Computed values

hybrid DFT (HSE06) run on LiErSe2(10-14) surface (R-3m, no. 166), top layer LiErSe2, then LiErSe2, from the bulk band edges (remark: 4f levels left out) finished: EA = 3.1 eV
DFT (r2SCAN) run on Na2O2(10-10) surface (P-62m, no. 189), top layer Na, then 2 O, Na and Na2O2, from the bulk band edges finished: EA = 1.3 eV
hybrid DFT (HSE06) run on PN2H(010) surface (P212121, no. 19), top layer H, then N and N, from the bulk band edges finished: EA = 2.0 eV
r²SCAN+rVV10 run on ordered Mg0.5Cd0.5Te0.75Se0.25(11-1) surface (C2, no. 5), top layer MgCdTeSe, then Mg, from the bulk band edges finished: EA = 3.8 eV
DFT (r2SCAN) run on wurtsalt ZnZrN2(11-20) surface, top layer ZnZrN2, then ZnZrN2, from the bulk band edges finished: EA = 1.8 eV
hybrid DFT (HSE06) run on double perovskite Ba2InTaO6(111) surface, top layer a half layer of In, then BaO3, from the bulk band edges finished: EA = -0.9 eV
hybrid DFT (HSE06) run on Ba2SiTe2Se2 (P21/m), (011) surface, ending in BaTe over Se, from the bulk band edges finished: EA = 2.4 eV
hybrid DFT (HSE06) run on Ga4SnO8 (C2/m), (71-1) surface, ending in Ga4SnO8 over Ga4SnO8, from the bulk band edges finished: EA = 4.9 eV
hybrid DFT (HSE06) run on spinel MnGa2O4(100) surface, top layer a half layer of Mn, then 2 O, from the bulk band edges finished: EA = 2.8 eV
hybrid DFT (HSE06) run on MgHg2S3(010) surface (Cmc21, no. 36), top layer S, then MgHg2S2, from the bulk band edges finished: EA = 4.8 eV
hybrid DFT (HSE06) run on scheelite-type BaWO4(110) surface (I41/a, no. 88), top layer O, then O, from the bulk band edges finished: EA = 1.9 eV
r²SCAN+U run on Co2P3O10(01-1) surface (P-1, no. 2), top layer O, then Co2O3, from the bulk band edges finished: EA = 6.5 eV
DFT (r2SCAN) run on Ga2TiO5 (Cmcm), (011) surface, ending in half a plane of O over GaTiO, from the bulk band edges finished: EA = 3.9 eV
hybrid DFT (HSE06) run on LaP7(010) surface (P21/c, no. 14), top layer P, then P, P and La, from the bulk band edges finished: EA = 3.8 eV
DFT (r2SCAN) run on Sr2Hf3O8(100) surface (C2/m, no. 12), top layer Sr, then 4 O, from the bulk band edges finished: EA = -1.2 eV
DFT (r2SCAN) run on titanite-type CaSi2O5(10-1) surface (C2/c, no. 15), top layer a half layer of SiO2, then O, from the bulk band edges finished: EA = 1.2 eV
hybrid DFT (HSE06) run on CdBeS2(010) surface (Pmc21, no. 26), top layer S, then Be, from the bulk band edges finished: EA = 3.7 eV
r²SCAN+U run on Sr3CaMnO6 (R-3c), (10-11) surface, ending in Sr over O, from the bulk band edges finished: EA = 1.7 eV
hybrid DFT (HSE06) run on LaMnN2(001) surface (Pmmn, no. 59), top layer N, then La, from the bulk band edges finished: EA = 2.1 eV
r²SCAN+U run on SrLaMnTaO6(010) surface (Pc, no. 7), top layer O, then O, from the bulk band edges finished: EA = 2.1 eV
hybrid DFT (HSE06) run on HoHSe(11-22) surface (P-6m2, no. 187), top layer a half layer of HoHSe, then HoHSe, from the bulk band edges (remark: 4f levels left out) finished: EA = 2.5 eV
hybrid DFT (HSE06) run on Ba2Zn3As2O2(101) surface (I4/mmm, no. 139), top layer As, then Zn, from the bulk band edges finished: EA = 3.0 eV
hybrid DFT (HSE06) run on Rb2NbF6(10-10) surface (P-3m1, no. 164), top layer RbF, then 2 F, from the bulk band edges finished: EA = 1.0 eV
DFT (r2SCAN) run on o-P2O5(110) surface, top layer O, then O and P, from the bulk band edges finished: EA = 4.5 eV